First-principles data

[r2SCAN+rVV10] AlScSe3(100) (space group Pnma): E_vac − E_VBM = 6.38 eV
[r2SCAN+U+rVV10] MoB2O6(001) (space group P21): E_vac − E_VBM = 7.96 eV
[r2SCAN] YNa3I2Br4(010) (space group P21/c): E_vac − E_VBM = 6.87 eV
[r2SCAN+rVV10] Ca4CN4(100) (space group Pnma): E_vac − E_VBM = 3.54 eV
[r2SCAN+U+rVV10] VO(HCO2)2(001) (space group P4212): E_vac − E_VBM = 6.56 eV
[r2SCAN] Mg3YN3(10-10) (space group P63/mmc): E_vac − E_VBM = 3.40 eV
[r2SCAN+rVV10] La2Ba2O5(0001) (space group P-3m1): E_vac − E_VBM = 6.06 eV
[r2SCAN+rVV10] Mo3Li2Te4(100) (space group P-1): E_vac − E_VBM = 3.98 eV
[r2SCAN] LiZn2GaO4 (space group Pmn21), (110) surface: E_vac − E_VBM = 6.28 eV
[r2SCAN] K2Ge2O5 (potassium digermanate) (space group P21/c), (001) face: E_vac − E_VBM = 4.39 eV
[r2SCAN+rVV10] CaSnTe2 (space group P4/nmm), (001) surface: E_vac − E_VBM = 4.25 eV
[r2SCAN+rVV10] CdCu2SiS4(100) (space group Pnma): E_vac − E_VBM = 5.31 eV
[r2SCAN+rVV10] AsPO5(110) (space group C2/c): E_vac − E_VBM = 9.63 eV
[r2SCAN+rVV10] Cs4N2H4S(201) (space group P4/mbm): E_vac − E_VBM = 2.17 eV
[r2SCAN+rVV10] SnCaSe2(100) (space group I41/amd): E_vac − E_VBM = 4.26 eV
[r2SCAN] Ga2BeGeN4(110) (space group Pmn21): E_vac − E_VBM = 6.18 eV
[r2SCAN+rVV10] NaIn2SbN4 (space group Pmn21), (110) surface: E_vac − E_VBM = 4.92 eV
[r2SCAN] Zn3K4H2F8(001) (space group I4/mmm): E_vac − E_VBM = 4.19 eV
[r2SCAN] Cr2AgF7(100) (space group C2/c): E_vac − E_VBM = 5.53 eV
[r2SCAN] AlBiO3(010) (space group Pcca): E_vac − E_VBM = 4.86 eV
[r2SCAN] Ta4MnMgO12(010) (space group Cmmm): E_vac − E_VBM = 6.10 eV
[r2SCAN+rVV10] BiLi2Rb(001) (space group Pmmn): E_vac − E_VBM = 2.04 eV
[r2SCAN] La2BaO4(311) (space group Fd-3m): E_vac − E_VBM = 3.43 eV
[r2SCAN] ZnLi2Na2TeO6(010) (space group C2/m): E_vac − E_VBM = 4.44 eV